Computed values

L10 NiFe in P4/mmm, #123 (at 6 gigapascals) was studied in WC, where its calculated energy band gap equals 0.00 eV.